| Compound | Symmetry | Functional | Result |
|---|---|---|---|
| tetragonal YC2 | I4/mmm, No. 139 | DFT-r2SCAN | bulk modulus 120 GPa |
| Sc2Si2Te3S3 | P1, No. 1 | r2SCAN+rVV10 | computed band gap 1.19 eV |
| Ag20Bi3RuF32 | I-4 | DFT-r2SCAN | distance from the holes' edge to the other spin's 0.01 eV |
| Ti15AuCa16O48 | P1, No. 1 | r2SCANh | volume 11.3 Å³ per atom |